When V2MoPd (P4/nmm) is calculated with r2SCAN, the single-crystal elastic constant C11 is 334 GPa, the single-crystal elastic constant C12 is 165 GPa, the single-crystal elastic constant C13 is 156 GPa, the single-crystal elastic constant C33 is 283 GPa, the single-crystal elastic constant C44 is 29.3 GPa and the single-crystal elastic constant C66 is 62.9 GPa.
When Tl₃SbSe₃ (P2₁3, No. 198) is calculated with HSE06, the calculated direct gap Eg^dir is 1.69 eV, the calculated electronic band gap Eg with SOC included is 1.38 eV and the calculated smallest same-k valence-to-conduction gap with SOC is 1.55 eV.
We ran r2SCAN on CdAu₂F₁₂ (C2/c, No. 15) and found that its VB1–VB2 splitting is 0.00 eV.
When PrNiO₃ (Pnma, No. 62) is calculated with r2SCAN+U (remark: 4f moments left out), the volume dependence of the magnetic moment, ∂ln m/∂ln V is 1.37 and the bulk modulus of elasticity is 161 GPa.
We ran r2SCAN on YHf₂Cu₄Si₄ (Immm, No. 71) and found that its Y 4d PDOS per atom integrated over occupied states is 2.5, its band center ε_4d − EF of occupied Y states is -3.01 eV, its Hf 5d PDOS per atom integrated over occupied states is 3.2, its band center ε_5d − EF of occupied Hf states is -3.29 eV, its Cu 3d PDOS per atom integrated over occupied states is 9.7 and its band center ε_3d − EF of occupied Cu states is -4.25 eV.
When MoCr2Rh5 (I4/mmm) is calculated with r2SCAN, the unscreened Drude ħω_p is 6.02 eV, the lowest plasmon energy is 9.58 eV, the −ε1/ε2 at 633 nm is 0.51, the solar absorptivity of the opaque material is 26 %, the visible light transmittance of a 10 nm film is 12 % and the spectral width of the hyperbolic regime is 0.00 eV.
We ran r2SCAN on Sc₅Pt₄Sn (P4/mmm, No. 123) and found that its density of states at the Fermi level with spin-orbit coupling is 0.52 per eV per atom.
When LaPd₂PtP (P4/nmm, No. 129) is calculated with r2SCAN, the lightness (L*) is 73, the color coordinate a* is -1, the b* coordinate in CIELAB colour space is -5 and the C* is 5.
When Sc₃Pt₂ (R3̄, No. 148) is calculated with r2SCAN, the DOS at the Fermi level is 1.04 per eV per atom.
We ran r2SCAN on TiAgB (R3̄m, No. 166) and found that its abs. cross section per particle volume (small sphere in water, 400–700 nm) is 20 μm²/μm³ and its abs. cross section per particle volume (small sphere in water, 700–1350 nm) is 3.7 μm²/μm³.
We ran r2SCAN+U on Mn₃Fe₂O₈ (Pmn2₁, No. 31) and found that its me* is 3.10 m_e.
We ran r2SCAN on Pt9GaAl2 (P4/mmm) and found that its density of states at the Fermi level with spin-orbit coupling is 0.64 per eV per atom.
When MgTi₂Sn (P4/mmm, No. 123) is calculated with r2SCAN, the real dielectric function ε1(633 nm) is 1.7 and the imaginary dielectric function ε2(633 nm) is 20.
We ran r2SCAN on Ca₂Zn₅Al (Cmcm, No. 63) and found that its lightness (L*) is 85, its color coordinate a* is -1, its b* coordinate in CIELAB colour space is 8 and its C* is 9.
We ran r2SCAN on Cs₃KOs₂O₈ (P3̄m1, No. 164) and found that its mean Cs Bader volume is 35.4 Å³, its mean K Bader volume is 18.8 Å³, its mean Os Bader volume is 14.5 Å³ and its mean O Bader volume is 18.5 Å³.
When Zr₅TaC₆ (C2/m, No. 12) is calculated with r2SCAN, the calculated electronic band gap Eg with SOC included is 0.00 eV.